DFT results

| Compound | Functional | Remark | Result |
|---|---|---|---|
| SiF4(ads) on W(110) | rev-vdW-DF2 | - | maximum F–Si bond distance in the adsorbate 1.58 Å |
| SiH2F2(ads) on Ir(211) | rev-vdW-DF2 | some starts fell apart, so it may be short-lived | maximum F–Si bond distance in the adsorbate 1.61 Å; intra-adsorbate Si–H bond length 1.48 Å |